DFT (LDA) run on Mg4Pd2Sn5 [P2/m], Sb-on-Sn substitution (site 2 of 3), 1/15 substitution (remark: doubtful) finished: N(E) within ~0.4 eV of EF = 0.411 states/eV per atom
DFT-PBEsol run on TlAuSe [C2/m], Sb-on-Se substitution, 1/12 substitution finished: N(E) within ~0.4 eV of EF = 0.175 states/eV per atom
DFT-r2SCAN run on Y6CoCu5 [C2/m], Li-on-Cu substitution (site 2 of 3), 1/10 substitution finished: N(E) within ~0.4 eV of EF = 0.668 states/eV per atom
DFT-PBEsol run on Zr5Pb3As [P6_3/mcm], neutral Pb-on-Zr antisite defect (7-fold site), 36-atom supercell finished: N(E) within ~0.4 eV of EF = 0.535 states/eV per atom